With r²SCAN+D3(BJ), we obtain for triclinic C<sub>4</sub>H<sub>20</sub>Cl<sub>6</sub>Ir<sub>2</sub>O<sub>6</sub> (P-1) (+1.6% biaxial strain in (001), no Poisson relaxation) a ΔE vs. the undeformed cell of 0.591 meV/atom and an average in-plane stress (tensile positive) of 0.508 GPa.
Calculations on tetragonal Ag<sub>8</sub>Ga (I4/mmm) with HSEsol yield a volume of 16.7 A^3/atom.
Calculations on orthorhombic FePd<sub>3</sub>Ag (Cmcm) with PBEsol yield an a-axis lattice constant of 3.943 Å, a b-axis length of 18.74 Å, a unit-cell parameter c of 3.920 Å, a ρ of 11.07 g/cm3 and an average nearest-neighbour interatomic distance of 2.691 Å.
Calculations on orthorhombic Cs<sub>2</sub>SeS<sub>2</sub> (Cmc2<sub>1</sub>) (-2% [001] uniaxial strain) with PBEsol yield a volume of 32.9 A^3/atom.
With r2SCAN, we obtain for tetragonal ScRu<sub>2</sub>As<sub>2</sub> (I4/mmm) a ρ of 7.890 g/cm3, an average nearest-neighbour interatomic distance of 2.553 Å, an a-axis lattice constant of 4.129 Å, a unit-cell parameter c of 9.802 Å and an average of the 5 shortest interatomic distances from the As site of 2.411 Å.
Calculations on rhombohedral Tl<sub>3</sub>AsS<sub>3</sub> (R3m) (+0.8% (0001) biaxial strain) with PBEsol yield a ΔE vs. the undeformed cell of 0.284 meV/atom and an average in-plane stress (tensile positive) of 0.242 GPa.
With LDA, we obtain for triclinic C<sub>2</sub>H<sub>9</sub>N<sub>5</sub>S<sub>7</sub> (P-1) a direction-averaged hole mass m<sub>h</sub> (harmonic mean) of 3.158 m_e.
With rev-vdW-DF2, we obtain for trigonal VS<sub>2</sub> (P-3m1) (in the unit cell of SeS<sub>2</sub>) a mean density of states in a window of roughly ±0.2 eV centred on E<sub>F</sub> of 0.836 states/eV per atom, a mean Fermi velocity ⟨v<sub>F</sub>⟩ of 1.336 10⁵ m/s, a spin polarisation of the electronic states near the Fermi level of 89.97 % and a maximum local spin moment of 1.166 μB.
With HSE06, we obtain for tetragonal TiAg<sub>2</sub>Al (P4/mmm) (in the unit cell of TiCu<sub>2</sub>Al) a mean density of states in a window of roughly ±0.2 eV centred on E<sub>F</sub> of 0.590 states/eV per atom and a mean Fermi velocity ⟨v<sub>F</sub>⟩ of 5.427 10⁵ m/s.
With HSE06, we obtain for RuCuAl2 (P4/mmm) a volume of 13.2 A^3/atom.
With HSE06, we obtain for monoclinic Cr<sub>2</sub>Ta<sub>2</sub>C<sub>3</sub> (C2/m) a Debye temperature Θ<sub>D</sub> from the average sound velocity of 601.1 K.
Calculations on monoclinic Sc<sub>5</sub>GeSeS<sub>4</sub> (C2/m) (+3.6% biaxial strain in (010), no Poisson relaxation) with HSE06 yield a theoretical E<sub>g</sub> of 0.00 eV.
Calculations on tetragonal Fe<sub>3</sub>GaCd<sub>2</sub> (P4/mmm) with PBEsol+DMFT yield a largest long-lived d-shell local moment in the paramagnetic state of 2.318 μB and an instantaneous d-shell moment (maximum over sites) of 2.559 μB.
Calculations on tetragonal CuAsSe<sub>4</sub> (I4<sub>1</sub>md) with AM05 (remark: doubtful: it includes the strain energy of another functional's geometry) yield a formation enthalpy of 0.19 eV/atom.
With r2SCAN, we obtain for orthorhombic Ti<sub>2</sub>RhNiAg<sub>2</sub>Al<sub>2</sub> (F222) a volume of 15.1 A^3/atom.
Calculations on RuFe3Al4 (P4/mmm) with PBEsol yield a formation enthalpy of -0.41 eV/atom.
Calculations on orthorhombic Ga<sub>6</sub>AlN<sub>3</sub>Sb<sub>4</sub> (Imm2) with PBEsol yield a theoretical E<sub>g</sub> of 0.00 eV.
Calculations on VMn2 (Fd-3m) with MS2 yield a theoretical E<sub>g</sub> of 0.00 eV.
With r2SCAN, we obtain for monoclinic Ag<sub>3</sub>Rh<sub>3</sub>Ir<sub>6</sub>Al<sub>4</sub> (Cm) (external pressure of 8 GPa) a first-shell Al bond distance (max.) of 3.119 Å and a change in cell volume of -3.312 %.
Calculations on monoclinic CaCoGe (C2/m) (external pressure of 6 GPa) with HSE06 yield a volume of 18.0 A^3/atom.
With SevenNet-l3i5+D3(BJ) (machine-learned potential), we obtain for monoclinic Sn<sub>2</sub>SSe<sub>3</sub> (C2/m) (C2/m atomic arrangement with 46% mixed pairs) a volume of 30.8 A^3/atom.
Calculations on ZrFeRhGa (F-43m) with MACE-MPA-0 (machine-learned potential) yield a lowest ω<sub>opt</sub>(Γ) (< 0 if imaginary) of 156.4 cm⁻¹.
With HSEsol, we obtain for monoclinic ZrTi<sub>2</sub>GeO<sub>8</sub> (Cm) (external pressure of 5 GPa) a theoretical E<sub>g</sub> of 4.05 eV.
Calculations on cubic MgCo<sub>3</sub>V<sub>4</sub>O<sub>12</sub> (Im-3) with PBEsol yield a maximum local spin moment of 1.320 μB.
With HSE06, we obtain for cubic YbZn (Pm-3m) (in the unit cell of YbPt) a theoretical E<sub>g</sub> of 0.00 eV.
With HLE16, we obtain for orthorhombic ScY<sub>2</sub>GaN<sub>4</sub> (Cmmm) (in the unit cell of ScIn<sub>2</sub>GaN<sub>4</sub>) an electron effective mass m* of 0.33 m_e.
Calculations on CuCo3 (P-6m2) with PBEsol yield a volume of 10.6 A^3/atom.
Calculations on rhombohedral Zr<sub>4</sub>N<sub>3</sub> (R3m) (-0.8% (0001) biaxial strain) with PBEsol yield a volume of 13.4 A^3/atom.
With optB88-vdW, we obtain for orthorhombic NiAg (Pmma) a magnetic moment of 0.11 Bohr magnetons per atom.
Calculations on monoclinic MnGeO<sub>4</sub> (C2/m) with r²SCAN+rVV10 yield a ρ of 5.006 g/cm3, an average nearest-neighbour interatomic distance of 1.901 Å, an a-axis lattice constant of 10.24 Å, a b-axis length of 2.853 Å, a unit-cell parameter c of 4.961 Å and an interaxial angle β in the conventional cell of 118.8 deg.
With HSE03, we obtain for tetragonal Mn<sub>5</sub>Mo<sub>2</sub> (I4/mmm) a mean density of states in a window of roughly ±0.2 eV centred on E<sub>F</sub> of 0.656 states/eV per atom, a spin polarisation of the electronic states near the Fermi level of -8.10 % and a maximum local spin moment of 4.318 μB.
Calculations on tetragonal SrCaSn<sub>2</sub>O<sub>6</sub> (P4/mmm) with MACE-MPA-0 (machine-learned potential) yield a volume of 13.7 A^3/atom.